{"compound": "the transition state for diffusion of N into the Al-terminated RuAl(100) surface", "system": "the most weakly bound atom of an adsorbed layer of 5.6 N atoms/nm² (4 per cell), with the others left on the surface, between its most stable site on the surface and that up to 2.15 Å deep", "method": "rev-vdW-DF2", "remark": "the saddle leads to a state with another adatom moved", "smaller of the two nitrogen normal-mode frequencies transverse to the reaction path with the host immobilized [cm⁻¹]": 463}
{"compound": "transition state for diffusion of N into the Si-terminated C49-TiSi2(021) surface", "system": "axes a < c < b, the most weakly bound atom of an adsorbed layer of 4.9 N atoms/nm² (4 per cell), with the others left on the surface, between its most stable site on the surface and that up to 2.37 Å deep", "method": "rev-vdW-DF2", "remark": "the real surface would probably be partly covered by its own adatoms", "smaller of the two nitrogen normal-mode frequencies transverse to the reaction path with the host immobilized [cm⁻¹]": 394, "ν_⊥(N) (higher of two modes perpendicular to the path, fixed host) [cm⁻¹]": 624}
{"compound": "subsurface interstitial N in stepped Rh(211)", "system": "most favorable subsurface site in the 2.15–4.3 Å depth range for the most weakly adsorbed atom at a coverage of 5.6 N atoms per nm² (4 per supercell), the rest left on the surface", "method": "rev-vdW-DF2", "lowest of the three N normal-mode frequencies in a rigid host [cm⁻¹]": 459, "middle of the three vibrational frequencies of N (host atoms fixed) [cm⁻¹]": 475, "vibrational wavenumber of N in the frozen host (highest of its three modes) [cm⁻¹]": 505}
{"compound": "subsurface N interstitial in Si-terminated h-MoSi₂(10-11)", "system": "nitrogen overlayer of 5.6 atoms/nm² (4 per cell), most loosely bound atom at its most stable interstitial site within a depth of 2.15 Å, others left adsorbed", "method": "rev-vdW-DF2", "remark": "the layer reconstructs the surface, and other reconstructions may be lower; metastable, as a structure with another adatom moved lies lower", "lowest of the three N normal-mode frequencies in a rigid host [cm⁻¹]": 415, "middle of the three vibrational frequencies of N (host atoms fixed) [cm⁻¹]": 509, "vibrational wavenumber of N in the frozen host (highest of its three modes) [cm⁻¹]": 816}
{"compound": "N in-diffusion saddle point at the (0001)-oriented Ti surface", "system": "1.9 × 10¹⁴ N atoms/cm², between the preferred subsurface site in the top 2.15 Å and the preferred site 2.15–4.3 Å deep", "method": "rev-vdW-DF2", "remark": "magnetic, but relaxed without spin", "smaller of the two nitrogen normal-mode frequencies transverse to the reaction path with the host immobilized [cm⁻¹]": 427, "ν_⊥(N) (higher of two modes perpendicular to the path, fixed host) [cm⁻¹]": 611}
{"compound": "subsurface interstitial N under the Al-terminated γ-TiAl(110) surface", "system": "indices of the four-atom cell, 1.5 N atoms/nm², most stable site 2.15 to 5 Å deep", "method": "rev-vdW-DF2", "lowest of the three N normal-mode frequencies in a rigid host [cm⁻¹]": 393, "middle of the three vibrational frequencies of N (host atoms fixed) [cm⁻¹]": 563, "vibrational wavenumber of N in the frozen host (highest of its three modes) [cm⁻¹]": 587}
{"compound": "transition state for N diffusion into Al/Rh-terminated RhAl(110)", "system": "Γ_N = 5.3 nm⁻² (4 atoms per cell), only the most weakly bound adatom displaced, between the most stable site 0–2.15 Å deep and the most stable site 2.15–4.3 Å deep", "method": "rev-vdW-DF2", "remark": "rough, as the saddle is mainly a motion of other atoms", "smaller of the two nitrogen normal-mode frequencies transverse to the reaction path with the host immobilized [cm⁻¹]": 466, "ν_⊥(N) (higher of two modes perpendicular to the path, fixed host) [cm⁻¹]": 781}
{"compound": "subsurface interstitial N under the Al-terminated θ-CuAl2(001) surface", "system": "the most weakly bound atom of an adsorbed layer of 5.5 N atoms/nm² (4 per cell), with the others left on the surface, most stable site 2.15 to 5 Å deep", "method": "rev-vdW-DF2", "lowest of the three N normal-mode frequencies in a rigid host [cm⁻¹]": 513, "middle of the three vibrational frequencies of N (host atoms fixed) [cm⁻¹]": 519, "vibrational wavenumber of N in the frozen host (highest of its three modes) [cm⁻¹]": 542}